Within PBEsol, GaAlP$_{2}$ (space group C2/m, #12) is found to have a lowest optical phonon at the zone centre (negative if imaginary) of 70.99 cm⁻¹. Within optB88-vdW, diplatinum silicide (Pt$_{2}$Si) (space group I4/mmm, #139) ([110], [001] shear strain component = +5.4%) is found to have a lowest optical phonon at the zone centre (negative if imaginary) of 118.4 cm⁻¹. HfGe$_{3}$O$_{8}$ (space group Pm, #6) was studied in PBEsol, where its lowest optical phonon at the zone centre (negative if imaginary) equals 76.74 cm⁻¹, its mean electronic relative permittivity equals 3.466 and its long-wavelength refractive index (mean over directions) equals 1.862. Within HSE06, AlB$_{4}$N$_{4}$P (space group R3m, #160) is found to have a lowest optical phonon at the zone centre (negative if imaginary) of 170.6 cm⁻¹. NbWSSe3 (space group P3m1) was studied in r2SCAN+D3(BJ), where its lowest optical phonon at the zone centre (negative if imaginary) equals 23.08 cm⁻¹. Within r2SCAN, ZrTi$_{2}$Ni$_{3}$Si$_{3}$ (space group P3m1, #156) (+3% biaxial (0001) strain at constant perpendicular cell length) is found to have a lowest optical phonon at the zone centre (negative if imaginary) of 113.6 cm⁻¹. Cu$_{2}$HgTiS$_{4}$ (space group I$\bar{4}$2m, #121) was studied in PET-MAD-S 1.6 (machine-learned potential), where its lowest optical phonon at the zone centre (negative if imaginary) equals 42.06 cm⁻¹. Within SevenNet-0 (machine-learned potential), Ga5As4Sb (space group R3m) is found to have a lowest optical phonon at the zone centre (negative if imaginary) of 30.95 cm⁻¹. Within r2SCAN, Lu$_{2}$Sc$_{2}$InN$_{5}$ (space group R3m, #160) is found to have a lowest optical phonon at the zone centre (negative if imaginary) of 78.61 cm⁻¹, a mean lattice thermal conductivity at 300 K of 10.36 W/(m K), a lattice thermal conductivity across the c axis at 300 K of 12.54 W/(m K) and a mean lattice thermal conductivity at 300 K with a single isotope of each element of 10.37 W/(m K). TiTaRuAl$_{3}$ (space group Amm2, #38) was studied in MACE-MPA-0 (machine-learned potential), where its lowest optical phonon at the zone centre (negative if imaginary) equals 91.25 cm⁻¹. Within PET-MAD-S 1.6 (machine-learned potential), Ti$_{4}$GaGe (space group P$\bar{6}$m2, #187) (cell parameters taken from Ti$_{4}$GaSn) is found to have a lowest optical phonon at the zone centre (negative if imaginary) of 101.2 cm⁻¹. Within PBEsol, YSc$_{3}$O$_{8}$ (space group Cm, #8) (+1.6% biaxial (010) strain at constant perpendicular cell length) is found to have a lowest optical phonon at the zone centre (negative if imaginary) of 144.7 cm⁻¹, a mean electronic relative permittivity of 4.734 and a long-wavelength refractive index (mean over directions) of 2.176.